initially bare tetragonal SrTiO3(001), TiO2-ended, after adsorbing 7.4 HF per nm², 1.21 nm² cell / HSE06//r2SCAN+rVV10 (remark: a rebuilt layer, which a real surface needn't reach) / Ev of the slab's upper half relative to E_vac: -7.19 eV / lowest unoccupied eigenvalue of the upper half of the slab, aligned to the vacuum level: -3.65 eV